DFT results

non-crystalline Sb$_{23}$Si$_{15}$Se$_{54}$S$_8$ was studied in r²SCAN with HSE06's shift (remark: a learned potential made the glass; this method failed a lab check: Tauc gap, between like materials), where its calculated Tauc gap energy E$_T$ equals 1.841 eV. Within r²SCAN+rVV10, non-crystalline Al$_{50}$N$_{50}$ (remark: a learned potential made the glass; this method failed its lab check; its conductivities tend to be low) is found to have a κ$_{AF}$(100 K) of 0.611 W m-1 K-1, a κ$_{AF}$(150 K) of 1.00 W m-1 K-1, a κ$_{AF}$(200 K) of 1.30 W m-1 K-1, a κ$_{AF}$(250 K) of 1.52 W m-1 K-1, a κ$_{AF}$(400 K) of 1.87 W m-1 K-1 and a κ$_{AF}$(500 K) of 1.99 W m-1 K-1. Within r²SCAN, a Te atom occupying a Ga site in In–Ga–Zn–O glass (14.3 at.% In, 14.3 at.% Ga, 14.3 at.% Zn and 57.1 at.% O) (mean over sites, Fermi level at the valence band's top, against trigonal Te and α-Ga) (remark: the same calculation in HSE06 failed its lab check; a learned potential made the glass) is found to have an E$_f$ (q = +3) of 0.67 eV, an E$_f$ (q = +2) of 1.56 eV and an E$_f$ (q = +1) of 1.82 eV. Within r²SCAN+rVV10, amorphous As37Se34Te29 (remark: a learned potential made the glass; this method failed its lab check; its conductivities tend to be low) is found to have a κ$_{AF}$(100 K) of 0.125 W m-1 K-1, a κ$_{AF}$(150 K) of 0.131 W m-1 K-1, a κ$_{AF}$(200 K) of 0.133 W m-1 K-1, a κ$_{AF}$(250 K) of 0.134 W m-1 K-1, a κ$_{AF}$(400 K) of 0.136 W m-1 K-1 and a κ$_{AF}$(500 K) of 0.136 W m-1 K-1. Within r²SCAN+rVV10, non-crystalline Al$_{0.4}$Si$_{0.3}$Y$_{0.3}$O$_{1.37}$N$_{0.187}$ (remark: a learned potential made the glass; this method failed its lab check; its conductivities tend to be low) is found to have a κ$_{AF}$(600 K) of 1.07 W m-1 K-1. non-crystalline 41.5ZnO-32.7SnO$_2$-13.2In$_2$O$_3$-12.6Ga$_2$O$_3$ (mol%) was studied in r²SCAN+rVV10 (remark: a learned potential made the glass; this method failed its lab check; its conductivities tend to be low), where its Allen-Feldman thermal conductivity at room temperature equals 0.806 W m-1 K-1 and its thermal diffusivity κ/(ρc) at room temperature equals 0.316 mm²/s. Within r²SCAN+rVV10, amorphous Ta57Al43 oxide (remark: a learned potential made the glass) is found to have a specific heat capacity in the harmonic approximation at 100 K of 0.141 J/g·K, a specific heat capacity in the harmonic approximation at 150 K of 0.217 J/g·K, a specific heat capacity in the harmonic approximation at 200 K of 0.279 J/g·K, a specific heat capacity in the harmonic approximation at 250 K of 0.327 J/g·K, a specific heat capacity in the harmonic approximation at room temperature of 0.365 J/g·K and a specific heat capacity in the harmonic approximation at 400 K of 0.416 J/g·K. amorphous Si64B30Ge6 oxide was studied in r²SCAN+rVV10 (remark: a learned potential made the glass; the cells have voids), where its specific heat capacity in the harmonic approximation at 100 K equals 0.275 J/g·K, its specific heat capacity in the harmonic approximation at 150 K equals 0.418 J/g·K, its specific heat capacity in the harmonic approximation at 200 K equals 0.541 J/g·K, its specific heat capacity in the harmonic approximation at 250 K equals 0.647 J/g·K, its specific heat capacity in the harmonic approximation at room temperature equals 0.738 J/g·K and its specific heat capacity in the harmonic approximation at 400 K equals 0.881 J/g·K. A S-for-Ga substitution (SGa) in non-crystalline Ga$_{40}$O$_{60}$ was studied in HSE06 (remark: this method missed its lab check; a learned potential made the glass), where its site-to-site standard deviation of the vertical transition level (+2 → +1) relative to the valence band maximum equals 0.42 eV and its site-to-site standard deviation of the vertical transition level (0 → +1) relative to the valence band maximum equals 0.35 eV. non-crystalline 47.2Ta$_2$O$_5$-15.4Bi$_2$O$_3$-26TiO$_2$-11.4BaO (mol%) was studied in r²SCAN+rVV10 (remark: a learned potential made the glass; this method failed its lab check; its conductivities tend to be low), where its Allen-Feldman thermal conductivity at room temperature equals 0.647 W m-1 K-1 and its thermal diffusivity κ/(ρc) at room temperature equals 0.294 mm²/s. a-Fe$_{39}$B$_{25}$Co$_{24}$Ti$_{12}$ was studied in r²SCAN (remark: a learned potential made the glass), where its density equals 7.075 g/cm3, its mean coordination number equals 12.095, its average bond length equals 2.461 Å and its formation energy equals -0.097 eV atom⁻¹. Within r²SCAN+rVV10, non-crystalline Ge$_9$Te$_{71}$S$_{20}$ (remark: a learned potential made the glass; the alloy has partly unmixed) is found to have a specific heat capacity in the harmonic approximation at 500 K of 0.237 J/g·K and a specific heat capacity in the harmonic approximation at 600 K of 0.238 J/g·K. Within r²SCAN+rVV10, amorphous Ge50Sb20S30 (remark: a learned potential made the glass; this method failed its lab check; its conductivities tend to be low) is found to have a κ$_{AF}$(100 K) of 0.191 W m-1 K-1, a κ$_{AF}$(150 K) of 0.208 W m-1 K-1, a κ$_{AF}$(200 K) of 0.215 W m-1 K-1, a κ$_{AF}$(250 K) of 0.218 W m-1 K-1, a κ$_{AF}$(400 K) of 0.222 W m-1 K-1 and a κ$_{AF}$(500 K) of 0.223 W m-1 K-1. non-crystalline Si$_{0.95}$Ta$_{0.05}$O$_{1.35}$N$_{0.45}$ was studied in HSE06 (remark: a learned potential made the glass), where its calculated band gap including tail states equals 3.998 eV. non-crystalline Si$_{0.55}$La$_{0.26}$Zr$_{0.19}$O$_{1.034}$N$_{0.557}$ was studied in r²SCAN+rVV10 (remark: a learned potential made the glass), where its mean Z*_La equals 4.13 e, its mean Z*_N equals -2.55 e, its mean Z*_O equals -2.23 e, its mean Z*_Si equals 3.26 e and its mean Z*_Zr equals 4.53 e. Within r²SCAN, non-crystalline 60.1SnO$_2$-27.3Ga$_2$O$_3$-12.6In$_2$O$_3$ (mol%) (remark: a learned potential made the glass) is found to have a static dielectric constant ε$_0$ of 14.445. Within r²SCAN+rVV10, non-crystalline 72.6ZrO$_2$-27.4Ta$_2$O$_5$ (mol%) (remark: a learned potential made the glass; this method failed its lab check; its conductivities tend to be low) is found to have an Allen-Feldman thermal conductivity at room temperature of 0.861 W m-1 K-1 and a thermal diffusivity κ/(ρc) at room temperature of 0.356 mm²/s. non-crystalline 66ZnO-30.9GeO$_2$-3.1In$_2$O$_3$ (mol%) was studied in r²SCAN+rVV10 (remark: a learned potential made the glass), where its density equals 5.43 g/cm3. amorphous As37Sb8Se55 was studied in r²SCAN+D3 (remark: a learned potential made the glass), where its formation energy equals -0.045 eV atom⁻¹. non-crystalline Sb$_{20}$Ge$_{19}$S$_{45}$Te$_{16}$ was studied in r²SCAN (remark: a learned potential made the glass), where its static dielectric constant ε$_0$ equals 14.890. Within r²SCAN, amorphous Pd81Si14Cu5 (remark: a learned potential made the glass) is found to have a specific heat capacity in the harmonic approximation at 500 K of 0.262 J/g·K and a specific heat capacity in the harmonic approximation at 600 K of 0.264 J/g·K. Within r²SCAN+rVV10, amorphous Sn63Ga27Zn10 oxide (remark: a learned potential made the glass) is found to have an optical dielectric constant of 4.13 and a static dielectric constant ε$_0$ of 14.8. amorphous Si75B25 oxynitride with 47% N was studied in r²SCAN+rVV10 (remark: a learned potential made the glass), where its longitudinal elastic wave speed equals 7.77 km/s and its transverse sound velocity equals 4.50 km/s. amorphous Al39Ta36Ti25 oxide was studied in r²SCAN+rVV10 (remark: a learned potential made the glass), where its specific heat capacity in the harmonic approximation at 100 K equals 0.162 J/g·K, its specific heat capacity in the harmonic approximation at 150 K equals 0.255 J/g·K, its specific heat capacity in the harmonic approximation at 200 K equals 0.331 J/g·K, its specific heat capacity in the harmonic approximation at 250 K equals 0.391 J/g·K, its specific heat capacity in the harmonic approximation at room temperature equals 0.437 J/g·K and its specific heat capacity in the harmonic approximation at 400 K equals 0.499 J/g·K.